- ZrSnS2Se2, sheet, +1% uniaxial strain along a shortest lattice vector: DFT-PBEsol (remark: doubtful) work function φ 6.10 eV
- ZrMoS4, sheet: RPBE work function φ 6.02 eV
- TaS2, 2D slab: DFT-r2SCAN work function φ 5.14 eV
- Hf2Sn2TeS3Se4, 2D slab: DFT-PBEsol work function φ 5.93 eV